| crystal | method | remark | electronic reaction energy [eV] | reaction free energy with each gas at 1 bar (200 °C) [eV] | reaction free energy with each gas at 1 bar (300 °C) [eV] | reaction free energy with each gas at 1 bar (400 °C) [eV] |
|---|---|---|---|---|---|---|
| the reaction TiCl4(g) + 8 SiH2I2(g) → TiSi2(s) + 4 SiI4(g) + 2 SiCl2(g) + 8 H2(g) | optB88-vdW//rev-vdW-DF2 | this method missed its lab check, putting depositions too far uphill | 2.84 | 0.42 | -0.02 | -0.47 |